DFT results

Sc₂SnS (space group R-3m); DFT (PBEsol); density 4.987 g/cc; average nearest-neighbour interatomic distance 2.639 Å; cell length a 3.543 Å; c 22.12 Å; mean separation ⟨d⟩ between tin and its 6 closest neighbors 3.027 Å
inverse Heusler Fe₂CoSi (space group F-43m); DFT-LDA; computed band gap 0.00 eV
Sc₂Co₃Ir₃B₄ (space group P6/mmm), 1 + 1 superlattice; PET-OMat-S (machine-learned potential); atomic volume 11.8 Å³/atom
MgLaNdCoCd (space group Pmmm), 1 + 1 superlattice; PET-OMat-S (machine-learned potential); K0 42 GPa
Ta₆FeRu (space group C2/m), 2 + 2 superlattice; r2SCAN meta-GGA; atomic volume 16.4 Å³/atom
La₂AuZnSiGe (space group P-6m2), 1 + 1 superlattice; SOGGA; density of states N(E) averaged over approximately EF ± 0.4 eV 0.672 states/eV per atom
Hf₂Zr₂CuZnGa₂ (space group R-3m), 2 + 2 superlattice; r2SCAN meta-GGA; atomic volume 17.9 Å³/atom
hexagonal gadolinium sesquioxide (space group P-3m1); MVS; magnetization M 2.80 Bohr magnetons per atom
zinc-blende cadmium(II) selenide (space group F-43m); DFT-LDA; arithmetic mean of the Voigt and Reuss shear moduli 16.75 GPa; E_Hill 45.87 GPa; second-order elastic constant C11 71.16 GPa; second-order elastic constant C12 52.20 GPa; second-order elastic constant C44 24.51 GPa; νH 0.369 [experimental value: CdSe (F-43m): Young's modulus = 53 GPa (film, on GaSb (211)B substrate, nanoindentation); CdSe (P63mc): shear modulus = 15.3 GPa, Poisson's ratio = 0.37]
LaYTa₂O₈ (space group P2/c), 2 + 2 superlattice; DFT (PBEsol); mh* (harmonic average over directions) 2.140 m₀
TiRu3Al2 (space group Cmmm); optB88-vdW; density of states N(E) averaged over approximately EF ± 0.4 eV 0.694 states/eV per atom
manganese monoselenide (space group P6₃/mmc); DFT (PBEsol) (remark: not the ground state); magnetization M 1.93 Bohr magnetons per atom
In₂H₂SeS (space group P-1), 2 + 2 superlattice; HSE06+D3; density 3.969 g/cc; average nearest-neighbour interatomic distance 1.968 Å; cell length a 3.952 Å; cell length b 3.952 Å; c 21.20 Å; mean separation ⟨d⟩ between selenium and its 3 closest neighbors 2.623 Å
InSn (space group P4/nmm), 4 + 4 superlattice; DFT (PBEsol); atomic volume 26.0 Å³/atom
Ni₂GaSnAl (space group P2/c), 2 + 2 superlattice; HSE06 hybrid DFT; density of states N(E) averaged over approximately EF ± 0.4 eV 0.177 states/eV per atom
W₃Au (space group Pm-3n); MS1 (remark: doubtful: it includes the strain energy of another functional's geometry); E_f 0.27 eV atom⁻¹
Cd₃Hg₃S₄Se₂ (space group P1), 1 + 1 superlattice; Stillinger-Weber (force field); K0 60 GPa
Sc₂HfTl (space group P4/mmm); DFT (PBEsol); density of states N(E) averaged over approximately EF ± 0.4 eV 1.006 states/eV per atom; arithmetic mean of the Voigt and Reuss shear moduli 44.28 GPa; E_Hill 111.9 GPa; second-order elastic constant C11 137.9 GPa; second-order elastic constant C12 33.10 GPa; second-order elastic constant C13 68.13 GPa
CsZnP (space group P63/mmc); r2SCAN meta-GGA; E_f -0.54 eV atom⁻¹
tiemannite (mercury(II) selenide); r2SCAN meta-GGA; density 7.818 g/cc; average nearest-neighbour interatomic distance 2.682 Å; cell length a 6.193 Å; mean separation ⟨d⟩ between mercury and its 4 closest neighbors 2.682 Å [experimental value: density = 8.25 g/cm³ (sphalerite), a = 6.08 Å (zincblende)]
copper sesquioxide (space group Fdd2); GW (G0W0@r2SCAN); computed band gap 0.88 eV
GeSeS (space group P2₁/c), 2 + 2 superlattice; rev-vdW-DF2; CBM effective mass 0.55 m₀
LiTlCl₄ (space group C2/m); HSE06+D3(BJ); computed band gap 3.38 eV
Ag₂AlGaO₄ (space group P-3m1), 3 + 3 superlattice; r2SCAN meta-GGA; E_f -1.80 eV atom⁻¹
AlB2-type tungsten diboride (space group P6/mmm); DFT-LDA (remark: doubtful: it includes the strain energy of another functional's geometry); E_f -0.14 eV atom⁻¹
BaSrCaMg (space group P4mm), 1 + 1 superlattice; DFT (PBEsol); density of states N(E) averaged over approximately EF ± 0.4 eV 1.174 states/eV per atom; maximum phonon frequency at Γ (simulation cell) 164.4 cm-1
Mn₂FeIr₂CoAlGa (space group P-4m2), 2 + 2 superlattice; PET-OMat-S (machine-learned potential); arithmetic mean of the Voigt and Reuss shear moduli 85.51 GPa; E_Hill 222.9 GPa; second-order elastic constant C11 332.8 GPa; second-order elastic constant C12 75.33 GPa; second-order elastic constant C13 158.7 GPa; second-order elastic constant C33 252.2 GPa
Cu3Ag3Sn2 (space group P21/m), 2 + 2 superlattice; PET-OMat-S (machine-learned potential); K0 84 GPa
ReSSe (space group F-43m); r2SCAN meta-GGA; density 8.643 g/cc; average nearest-neighbour interatomic distance 2.428 Å; cell length a 9.704 Å; mean separation ⟨d⟩ between selenium and its 3 closest neighbors 2.633 Å
SrCuSi₂ (space group Cmcm); r2SCAN+D4; E_f -0.37 eV atom⁻¹
Co4Ag2AlSn (space group P4/mmm), 1 + 1 superlattice; r2SCAN meta-GGA (remark: doubtful: it relaxed to a cell whose proportions differ from the given one's by over 8%); atomic volume 13.9 Å³/atom
Ag₂AlFeCl₆I₂ (space group P1), 1 + 1 superlattice; HSE06 hybrid DFT (remark: doubtful: it relaxed to a cell whose proportions differ from the given one's by over 8%); magnetization M 0.42 Bohr magnetons per atom